At the MACE-MPA-0 (machine-learned potential) level, an Al<sub>Cu</sub><sup>×</sup> center (next to 7 Al and 5 Cu) in Cu<sub>3</sub>Al<sub>4</sub> (C2/m, monoclinic) (35-atom supercell, Al-rich conditions) shows a formation energy of 0.36 eV.

According to r2SCAN+D4, a V<sub>Ga</sub><sup>×</sup> center (next to 1 Ga and 3 S) in InGa<sub>3</sub>Se<sub>3</sub>S (P3m1, trigonal) (+2% biaxial epitaxial strain on (0001) (ordered-phase indexing), 32-atom simulation cell, elemental phases as reference) (remark: doubtful: it includes the strain energy of another functional's geometry) has a formation energy of 3.01 eV.

According to DFT (PBE), a B<sub>i</sub><sup>×</sup> center in ordered W<sub>0.5</sub>Mo<sub>0.5</sub>Si<sub>2</sub> (Pmmn, orthorhombic) (24-atom supercell, elemental reference states) has a formation energy of 3.00 eV.

At the MACE-MPA-0 (machine-learned potential) level, a V<sub>P</sub><sup>×</sup> center in Al<sub>2</sub>NP (P3m1, trigonal) (36-atom supercell, elemental reference states) shows a formation energy of 1.74 eV.